First-principles data

With HSE06, we obtain for Ti3PbO7 in #11 a calculated lowest direct bandgap of 3.79 eV, a calculated band gap with SOC of 3.42 eV, a crystallographic density D_x of 5.77 g/cm³ and an energy above the lowest-energy combination of other phases of -3 meV atom⁻¹. Experiment gives it a density of 5790 kg/m³ (monoclinic). With r²SCAN, we obtain for Cu2Si in #225 a shear modulus of 38 GPa and a Young's modulus of 103 GPa. With GGA-PBEsol, we obtain for the (11-22) surface plane of Hf3Sc2BP3 in #193 an electron work function of 3.52 eV. With DD-r2SCANH with spin-orbit coupling, we obtain for LuB3O6 in #9 an offset of the lowest direct gap above the band gap computed with DD-r²SCANH of 0.29 eV. With GGA-PBEsol, we obtain for ordered ScTa0.25Nb0.75O4 in #25 (remark: without LO-TO splitting) a highest phonon wavenumber at q = 0 (without LO–TO splitting) of 817 cm^-1. With r²SCAN, we obtain for Cu3CoZr4Si4As4 in #111 a heat of formation of -0.66 eV per atom. Calculations on Ti2MnZnO6 in #146 with r2SCAN+U yield a maximum local magnetic moment of 4.13 μB, a magnetisation μ_0M of 0.00 T and an energy of the lowest non-ferromagnetic order relative to the ferromagnetic state of -6 meV per magnetic atom. With r²SCAN, we obtain for FePdP in Pnma a magnetic moment per atom of 0.00 μB/atom. Calculations on IrSc3Se3 in #221 with HSE06 yield a calculated E_gap of 0.18 eV. With r²SCAN, we obtain for Lu2BaO4 in #62 a volume of 14.8 Å^3/atom. Calculations on the (001) surface plane of ZnY5Sb4 in #87 with r²SCAN yield an electron work function of 3.88 eV. With r2SCAN+rVV10, we obtain for SnCa4O5 in #79 a volume of 14.2 Å^3/atom.